| formula | space group | case | theory | result |
|---|---|---|---|---|
| o-MAX AlMo₂TiC₂ | - | - | DFT (PBEsol) | volume 11.9 Å³ per atom |
| GaNb₆Ta | Pm3̄ | (3 2 1) face | r2SCAN meta-GGA | surface energy 2.51 J/m² |